Computed values

| Crystal | Symmetry | Case | Theory | Remark | Result | measured |
|---|---|---|---|---|---|---|
| Hg5Se2Te3 | R3m, No. 160 | - | MACE-MPA-0+D3(BJ) (machine-learned potential) | - | K0 40 GPa | - |
| Y6CrIn2N3 | C2/m, No. 12 | - | LDA | - | magnetic moment per atom 0.36 μB/atom | - |
| CdAl2SeTe3 | P1, No. 1 | [010] axis strained by +3%, remaining dimensions unchanged | r2SCAN | - | calculated smallest valence-to-conduction band gap at the same k-point 2.049 eV | - |
| Ge7Si | Cm, No. 8 | - | PBEsol | - | lowest optical-branch frequency at the BZ center (negative for an imaginary mode) 58.45 cm-1 | - |
| BaMgAg2V2O8 | P-3, No. 147 | uniaxial strain ∥ [1-100]: +1.5% | HSE12s | - | lowest optical-branch frequency at the BZ center (negative for an imaginary mode) 42.51 cm-1 | - |
| K3InNb2O8 | P-3m1, No. 164 | - | HSE06+BSE | - | EB of the lowest-lying direct exciton 1.446 eV; first bright exciton energy EX 4.534 eV; real part of the complex refractive index at 589 nm with excitonic effects 1.886 | - |
| CrFe5Pd4 | Cmmm, No. 65 | - | PBEsol | doubtful | mean Fe–neighbor distance (8 nearest neighbors) 2.502 Å | - |
| LaCr2Si2C | P4/mmm, No. 123 | - | HSE06 | - | DOS near EF (about ±0.2 eV) 0.299 states/eV per atom | - |
| gupeiite (Fe3Si) | - | [001] axis strained by -2.4%, remaining dimensions unchanged | MVS | - | magnetic moment per atom 1.75 μB/atom | unstrained Fe3Si (DO3, Fm-3m): saturation moment per atom 1.2 μB (extrapolated to 0 K) |
| chalcopyrite ZnGeP2 | I-42d, No. 122 | - | HSE06 | - | calculated smallest valence-to-conduction band gap at the same k-point 2.066 eV | smallest direct gap 2.34 eV (chalcopyrite, 298 K, at Gamma) |
| CsKBiF6 | P3m1, No. 156 | - | SevenNet-0 (machine-learned potential) | without LO-TO splitting | ω_max(Γ) 440 cm-1 | - |
| Li4AgNI2 | Immm, No. 71 | - | PBEsol | - | lowest optical-branch frequency at the BZ center (negative for an imaginary mode) 54.53 cm-1; ε∞ (isotropic average) 4.928; orientationally averaged refractive index in the long-wavelength limit 2.220 | - |
| Sr2AgP | R-3m, No. 166 | - | HSE06 | - | calculated band gap Eg 1.02 eV | - |
| Fe2P-type Pd2Ge | - | +1% equibiaxial strain in (0001) | SevenNet-l3i5 (machine-learned potential) | - | elastic strain energy 0.479 meV/atom; mean in-plane normal stress in the tension-positive convention 0.469 GPa | - |
| zinc-blende CdTe | F-43m, No. 216 | [110], [001] shear strain component = +2.25% | r2SCAN+rVV10 | - | elastic strain energy 1.075 meV/atom; tangential stress 0.435 GPa | - |
| Na3Ir3SeS5 | Cm | - | PET-OMAD-S (machine-learned potential) | - | G_VRH 36.50 GPa; VRH-averaged elastic modulus E 92.98 GPa; maximum zone-centre vibrational frequency of the computational cell 353.6 cm-1; mixing energy relative to NaIrS2 and NaIrSe2 in the R-3m structure 6.232 meV/atom; ν (Hill average) 0.274; isotropic aggregate VP 4.138 km/s | - |